| crystal | symmetry | case | theory | remark | result |
|---|---|---|---|---|---|
| α-quartz germanium(IV) oxide | P3₁21 | Y(Ge)-N(O) complex, charge 0, spin 1, about C1 symmetry, nucleus: Y with 5 O at 2.04 to 2.84 Å and 1 N at 2.56 Å, part of the defect, 2.56 Å from the atom with the most spin | DD-PBE0 on HSE06 geometries | - | site spin magnetisation (Voronoi-cell integration) -0.004 electrons |
| Na_i in amorphous MoN | - | starting positions at the largest voids, after relaxation, mean over sites | r2SCAN | this method missed its lab check; a learned potential made the glass; some hops end in hardly any well; the glass settled further at some sites; single hops understate the barrier to diffusion | energy barrier of the most facile single hop 1.19 eV; dissolution energy at the saddle point of the lowest-barrier hop, relative to bulk Na 1.32 eV |
| amorphous indium zinc oxide with an atomic In:Zn ratio of 1:1 | - | metal with a share of the trapped electrons at an O vacancy (charge 0) | r2SCAN | such values missed their lab check; a learned potential made the glass; some sites may ionize in a larger cell; some sites include a lasting rearrangement of the glass | ⁶⁷Zn QCC magnitude (C_Q), avg. of 10 sites where the metal is Zn 26.3 MHz; smallest magnitude of C_Q = e²qQ/h for ⁶⁷Zn among 10 sites where the species is Zn 5.2 MHz; highest absolute value of C_Q(⁶⁷Zn) across 10 Zn-occupied sites 55.0 MHz; 1σ scatter of absolute ⁶⁷Zn C_Q values over 10 sites occupied by Zn 16.0 MHz |
| wurtzite ZnO | P63mc | Cu on Zn's site next to In on Zn's site, charge +1, spin 1/2, about C1 symmetry, nucleus: O with 1 Cu at 1.91 Å and 3 Zn at 1.95 to 2.01 Å, 1.91 Å from the atom with the most spin | r²SCAN on HSE06 geometries | - | site spin magnetisation (Voronoi-cell integration) 0.082 electrons |
| bare Mo(110) | - | band of the antisymmetric deformation of CH3 bonded to three Mo (mixed with the umbrella of CH3 bonded to three Mo; the lower in wavenumber of 2 such; one mode per cell) at the reacting site after the step NMe2* → NMe* + CH3* (earlier: NMe2 is adsorbed alone), 1.1 nm² cell | PBEsol | not checked against measurements; the product may have lower forms | IR intensity per cell with the field normal to the surface 18 km/mol |
| reaction Ru(CH2CHCHCH2)(PhEt)* → Ru(CH2CHCCH2)(PhEt)* + H* on Ru(10-15) precovered with 11.8 H per nm² | - | 1.69 nm² cell, PhEt: ethylbenzene | rev-vdW-DF2 | this method missed its lab check on clean surfaces' barriers; an adsorbate's ring lies on the surface, and has nearly left its metal | intrinsic activation energy of the surface step, from the adsorbed reactant 0.80 eV |
| amorphous gallium zinc oxide with an atomic Ga:Zn ratio of 1:1 | - | O atom (bonded to 2 Ga and 1 Zn at 1.84 to 1.96 Å), defect-free quenched configuration #3 | LAK on r²SCAN geometries | such values missed their lab check; a learned potential made the glass | ¹⁷O C_Q 4.62 MHz |
| monoclinic hafnium(IV) oxide | P2₁/c | Zr(Hf)-Si(Hf) complex, charge +1, spin 1/2, about C1 symmetry, nucleus: O with 3 Hf at 2.04 to 2.14 Å, 2.7 Å from the atom with the most spin | DD-PBE0 on HSE06 geometries | - | ¹⁷O isotropic hyperfine coupling constant -5.48 MHz; ¹⁷O dipolar hyperfine coupling T (A∥ = a_iso + 2T) -5.37 MHz; ¹⁷O NQCC 0.57 MHz; site spin magnetisation (Voronoi-cell integration) 0.030 electrons |
| MgZnO₂ (Pmc21) with 6.25% of the Zn sites occupied by Ta (1.3×10²¹ cm⁻³) | - | ordered alloy host, neutral dopants in a periodic supercell, lattice fixed at undoped r2SCAN values, C_s site, without spin-orbit coupling | r2SCAN | not checked against measurements; another form is close in energy, and other methods may prefer it; its carriers are neither clearly free nor bound | lowest Ta d-level centroid in the CB, E − E_VBM 4.37 eV; lower band edge of the lowest Ta d resonance in the conduction band, referenced to the valence band maximum 4.20 eV; top of the lowest Ta d level in the conduction band above the valence band edge 4.62 eV; fractional occupation of the lowest Ta d level in the CB 0.0 %; Ta character of the lowest Ta d-derived conduction-band level 66 % |
| C₂H₄ adsorbed on single-layer WSe₂ without a substrate | - | molecularly adsorbed at 0.66 per nm² | rev-vdW-DF2//r²SCAN+rVV10 | not checked against measurements | E_ad (negative values indicate attraction to the surface) -0.18 eV |
| Li on Ru's site in amorphous Ru80P20 | - | mean over sites | RPBE on r²SCAN geometries | the same calculation in r2SCAN missed its lab check; a learned potential made the glass; only 2 sites gave a value; sites were chosen for an easy hop of the host's atom | Q − Q_self for the vacancy hop, with Ru as the self-diffusing atom (barrier difference less binding) -0.81 eV |
| nickel disilicide (NiSi₂) | Fm3̄m | Sb solute, rich limits from the elemental reference phases or the onset of spontaneous vacancy formation, neglecting secondary compound phases | r2SCAN | this method missed its lab check; this route is in doubt | equilibrium activation energy for diffusion by the Si vacancy mechanism, relative to its most stable site (Ni-rich limit) 0.82 eV; equilibrium activation energy Q for diffusion via Si vacancies in the Si-rich limit, measured from its lowest-energy site 0.98 eV |
| homogeneous gas-phase protolytic reaction between Rh(CH₂CHCH₂)₃ and CH₃CH₂OH producing Rh(CH₂CHCH₂)₂(CH₃CH₂O) and CH₃CHCH₂ | - | - | ωB97X-D3(BJ) | - | molar activation entropy from infinitely separated reactants along the singlet reaction path at 1 bar and 298 K -185.9 J/(mol K); ZPE(TS) − ΣZPE(isolated reactants) for the singlet path -6.7 kJ/mol |
| AlN (P63mc) with Te on 2.78% of the N sites (1.3×10²¹ cm⁻³) | - | periodic array of neutral dopants, at the undoped r2SCAN lattice, site symmetry m, no spin-orbit coupling | HSE06 on r²SCAN geometries | not checked against measurements; one dopant per cell can't show mixed charge states | number of free charge carriers in the host bands per impurity atom 0.00 |
| reaction Ti(N(CH3)2)3(Cp)* → Ti(cyclo[CCHCHCHCH])(N(CH3)2)3* + H* on Si/Ti-terminated C54-TiSi2(131) (axes a < b < c) | - | - | rev-vdW-DF2 | this method missed its lab check; an adsorbate's ring lies on the surface, and has nearly left its metal; the barrier may be too low, as DFT didn't follow the whole path | intrinsic activation energy of the surface step, from the adsorbed reactant 0.15 eV |
| defect-free freestanding graphene with one Si atom on it | - | - | transition-state theory on rev-vdW-DF2 on r²SCAN+rVV10 geometries | not checked against measurements; bonds of the sheet break open; the atom probably desorbs more easily than it passes; assumes that the spin changes freely; rough, by a factor of ten or more; no tunnelling | log₁₀(k/s⁻¹) for through-sheet barrier crossing from the landing site at 25 °C -95.7; log₁₀(k/s⁻¹) for through-sheet barrier crossing from the landing site at 400 °C -36.0 |
| bare Ge(100) p(2×2) surface with tilted dimers | - | N atom (bonded to 2 C and Zr, and to Ge of the surface; one of 2 alike) of intact adsorbed ZrCp(NMe2)3, areal coverage of 0.78 per square nanometer | PBEsol ΔSCF on r²SCAN+rVV10 geometries | not checked against measurements | ΔE_B(N 1s) referenced to the mean of 3 N atoms bonded to 2 C and Zr in gas-phase CpZr(NMe2)3 1.19 eV |
| non-polar orthorhombic (Pbcn) ZrO2 with Sc on 6.25% of the cation sites and Cl on 3.12% of the anion sites | - | stress-free, one quasi-random Zr30Sc2O62Cl2 cell | r2SCAN | not checked against measurements | pseudocubic short-axis length 5.023 Å; middle pseudocubic lattice parameter 5.255 Å; longest pseudocubic lattice constant 5.726 Å |
| molybdenum monophosphide (MoP) | P6̄m2 | freestanding 1.12 nm (101̄0) film, asymmetric slab of 8 atomic layers, ordered O adlayer (9.7 atoms/nm²) on the P-terminated top surface | RPBE on rescaled r²SCAN geometries | - | density of states at the Fermi energy per conductor atom 0.489 states/(eV atom) |
| hydrogenated a-SiCN containing 21 atom % H (Si₄₆N₃₂C₂₆H₂₈ supercell) | - | reaction Si-N + H2 → Si-H + H-N of one molecule with one Si-N bond, for one 1.79 Å Si–N linkage taken as typical, its attacked Si starting with 4 bonds to N and its outgoing N with 3 to Si at 115° and 124° to the linkage, once the molecule has reacted | r²SCAN+rVV10 | the glass is a bond-switching model | q_Bader(attacked Si) 2.95 e; Bader charge on the leaving N atom -1.94 e; Bader charge q of the attacking H from the incoming molecule -0.68 e; Bader charge of the transferred hydrogen 0.40 e |
| homogeneous gas-phase protolytic reaction between MoH(O)₂Br and H₂ producing MoH₂(O)₂ and HBr | - | - | ωB97X-D3(BJ) | - | entropy of reaction at 298 K and 1 bar 16.8 J/(mol K); ZPE contribution to the enthalpy of reaction 4.9 kJ/mol |
| amorphous indium gallium oxide with an atomic In:Ga ratio of 2:1 | - | O atom (neighbours Ga at 1.85 Å (which has 4 O), In at 2.08 Å (5 O), In at 2.31 Å (5 O); 2.19 Å from the defect) at an O vacancy (charge +2; the missing O was bonded to 2 In and 2 Ga; nearest metals In at 2.1 Å, Ga at 2.2 Å, In at 2.2 Å, Ga at 2.5 Å and Ga at 3.7 Å) | HSE06 ΔSCF on r²SCAN geometries | not checked against measurements; a learned potential made the glass; without the cell's charged background, about 0.2 eV higher per unit of positive charge | O 1s core-level binding energy shift relative to the O average in the defect-free film 0.52 eV |
| the reaction SiH4* → SiH3* + H* on Co/Si-terminated CoSi(100) precovered with 0.6 iPr-dad per nm² | - | 1.56 nm² cell, iPr-dad: 1,4-diisopropyl-1,4-diazabutadiene | r²SCAN+rVV10//rev-vdW-DF2 | not checked against measurements; the energy of spin polarization is rev-vdW-DF2's; an adsorbed state may be short-lived; the slab's lower magnetic state isn't used | ΔE_rxn (species adsorbed separately) -0.67 eV |
| amorphous indium gallium zinc oxide with an atomic ratio of In:Ga:Zn = 2:3:1 | - | O atom (of a hydroxyl; neighbours Ga at 1.90 Å (which has 5 O), In at 2.09 Å (6 O); H at 0.983 Å; 0.98 Å from the defect) at interstitial H (charge +1; as a hydroxyl; nearest metals Ga at 2.5 Å, Ga at 2.6 Å, Ga at 2.6 Å, Zn at 2.7 Å and In at 2.8 Å), spectral broadening 1 eV, measured ZnO peak used as the energy calibration standard | r²SCAN with a full core hole | such values missed their lab check; a learned potential made the glass | rising-edge energy at 0.25 Mb in the O K-edge absorption spectrum 533.65 eV; O K-edge XAS centroid (528–548 eV) 539.94 eV; energy of the 1st of 2 peaks in the oxygen K-edge X-ray absorption spectrum 535.1 eV; hν at the 2nd of 2 O K-edge absorption maxima 538.3 eV |